| Formula | Symmetry | Method | Remark | E_form [eV atom⁻¹] | measured |
|---|---|---|---|---|---|
| stishovite (silicon dioxide) | P42/mnm, tetragonal | DFT-PBEsol | doubtful: it includes the strain energy of another functional's geometry | -2.8 | formation enthalpy -874.4 kJ/mol (stishovite, 298 K) |
| TaMoCN | P3m1, trigonal | DFT (r2SCAN) | - | -0.5 | - |
| TiSSe | P3m1 | rev-vdW-DF2 | - | -1.3 | - |
| ordered In0.875Al0.125P0.375Sb0.625 | P3m1, trigonal | PET-OMat-S (machine-learned potential) | - | -0.1 | - |
| cubic monocalcium silicate perovskite | - | revPBE | - | -2.7 | CaSiO3 (pseudo-wollastonite): formation enthalpy -377.4 kcal/mol |
| Sr2SbNbO6 | Pmm2 | DFT (r2SCAN) | - | -2.5 | - |
| VFeP | F-43m, cubic | DFT-PBEsol | - | -0.8 | - |
| gallium orthoniobate (GaNbO4) | P2/m, monoclinic | PBE+D3(BJ) | - | -2.1 | - |